Simulation summary

Q: What does r²SCAN+rVV10 give for Zn_1 on clean TiC(100)?
A: The nearest-neighbor Ti distance at the lowest-energy site is 2.80 Å, the h$_{ad}$ at the global-minimum site (zero at the clean surface's outermost atom) is 2.72 Å, the Bader charge at the lowest-energy site is 0.02 e and the magnitude of the adatom's Hirshfeld magnetic moment (spin only) at the lowest-energy site is 0.00 Bohr magnetons.

Task: estimate the PBEsol result for a single Pb adatom on the Ti(0001) surface (remark: the program warned about an electronic state).
Answer: distance to the closest Ti atom at the transition state for the easiest surface hop 2.79 Å, height above the topmost atom of the clean surface at the saddle point of the lowest-barrier hop 2.31 Å and size of the adatom's Hirshfeld spin moment at the activated state of the easiest hop 0.01 Bohr magnetons